| Formula | System | Functional | Remark | Energy change on dissociation at 0 K [eV] |
|---|---|---|---|---|
| gas-phase dissociation CrO2Me2⁻ → Cr(O)Me2⁻ + O | - | ωB97M-V//ωB97X-D3(BJ) | not checked against measurements; unsure, as CCSD(T) disagrees; the double hybrid and the other functionals disagree | 5.70 |
| gas-phase dissociation AlCl(OEt)⁻ → AlCl⁻ + OEt | - | ωB97M-V//ωB97X-D3(BJ) | not checked against measurements; a structure keeps a stray imaginary mode | 4.63 |
| gas-phase dissociation GeH2(vinyl)⁻ → GeH(vinyl)⁻ + H | - | ωB97M-V//ωB97X-D3(BJ) | not checked against measurements | 2.91 |
| unimolecular decomposition AsOBr₃⁻ → Br⁻ + AsOBr₂ in vacuum | - | ωB97M-V//ωB97X-D3(BJ) | not checked against measurements | 2.02 |
| unimolecular decomposition TiH₂F₂⁻ → H⁻ + TiHF₂ in vacuum | - | ωB97M-V//ωB97X-D3(BJ) | not checked against measurements | 3.40 |
| gas-phase dissociation MoCl4(OEt)⁺ → MoCl3(OEt)⁺ + Cl | - | ωB97M-V//ωB97X-D3(BJ) | not checked against measurements; far from the other functionals; the ion is at best metastable | 1.56 |
| gas-phase dissociation SiCpMe2⁻ → SiMe2⁻ + Cp | - | ωB97M-V//ωB97X-D3(BJ) | not checked against measurements | 2.87 |
| gas-phase fragmentation of the HfO(OH)⁻ anion to Hf(OH)⁻ and atomic oxygen | - | ωB97M-V//ωB97X-D3(BJ) | not checked against measurements; an electronic state is unsure | 8.92 |
| the gas-phase dissociation CF3CH2I⁻ → CF3CH2⁻ + I | parent molecule: 1,1,1-trifluoro-2-iodoethane | ωB97M-V//ωB97X-D3(BJ) | not checked against measurements | 1.87 |
| gas-phase dissociation Zr(MeCp)2Me(OMe)⁻ → Zr(MeCp)Me(OMe)⁻ + MeCp | - | ωB97M-V//ωB97X-D3(BJ) | not checked against measurements; the ion is at best metastable | 3.75 |
| the gas-phase dissociation NO2⁺ → NO⁺ + O | - | ωB97M-V//ωB97X-D3(BJ) | not checked against measurements | 2.79 |
| gas-phase dissociation IrMe⁺ → Ir + CH3⁺ | - | ωB97M-V//ωB97X-D3(BJ) | not checked against measurements | 4.29 |